{"compound": "trigonal Eu2H6Mg", "space_group": "P-3m1, #164", "method": "DFT-r2SCAN", "elastic modulus c11 [GPa]": 108, "elastic modulus c12 [GPa]": 18.1, "elastic modulus c13 [GPa]": 28.0, "elastic modulus c33 [GPa]": 105, "elastic modulus c44 [GPa]": 45.5, "elastic modulus c14 [GPa]": -7.4}